DFT results

Task: estimate the BEEF-vdW on rescaled rev-vdW-DF2 geometries result for Si-substituted Al3Ti(110) (Al-terminated, one Al → Si, site depth 1.1 Å) (remark: the same calculation in rev-vdW-DF2 missed its lab check on pure metals).
Answer: substitutional formation energy E_form (Si supplied by solid silicon, Al removed to solid aluminum) -0.15 eV and seg. energy (ref. like site at depth 4.0 Å, negative favors this site) 0.12 eV

Task: estimate the BEEF-vdW on rescaled rev-vdW-DF2 geometries result for substitutional Ag at a site 1.9 Å below the Pd(100) surface (remark: the same calculation in rev-vdW-DF2 missed its lab check on pure metals).
Answer: substitutional formation energy E_form (Ag supplied by solid silver, Pd removed to solid palladium) -0.10 eV and seg. energy (ref. like site at depth 3.9 Å, negative favors this site) -0.03 eV

Q: What does r2SCAN+rVV10 on rescaled rev-vdW-DF2 geometries give for Si-substituted Al3Ta(110) (Al-terminated, one Al → Si, site depth 4.0 Å) (remark: the same calculation in rev-vdW-DF2 missed its lab check on pure metals)?
A: The substitutional formation energy E_form (Si supplied by solid silicon, Al removed to solid aluminum) is 0.17 eV.

Task: estimate the RPBE on rescaled rev-vdW-DF2 geometries result for a single Nb_Si defect in the first atomic layer of Ni/Si-terminated NiSi(111) (axes chosen so that b < a < c) (remark: the same calculation in rev-vdW-DF2 missed its lab check on pure metals).
Answer: substitutional formation energy E_form (Nb supplied by solid niobium, Si removed to solid silicon) 1.14 eV and seg. energy (ref. like site at depth 4.9 Å, negative favors this site) -0.41 eV